process SnF<sub>3</sub>Br(g) + e⁻ → SnF<sub>2</sub>Br(g) + F⁺(g) + 2e⁻ | CCSD(T)//ωB97X-D3(BJ) (remark: not checked against measurements) | thermochemical onset at 0 K 22.01 eV
a-InGaZnO<sub>4</sub> with 6.9 OH/nm², reaction O-GaEt2* + H2O → O-GaEt(OH)* + C2H6 (co-reactant's ligand exchange; following O-H* + GaEt3 → O-GaEt2* + C2H6; the grafted Ga is bonded to two O of the surface), surface supercell of 1.16 nm² | RPBE//r²SCAN+rVV10 (remark: r2SCAN+rVV10 missed its lab check on barriers; a lower path may exist; one patch of a glass that a learned potential made; other bonds change too) | activation energy with respect to the adsorbed reactant 1.17 eV